Crystal  Space group  Functional  Remark  Hole conductivity effective mass (directional harmonic mean) [m_e]
Zn8S6SeTe  Cm  PBEsol  -  0.344
CsKTl2O2  P-1  r2SCAN  doubtful  1.751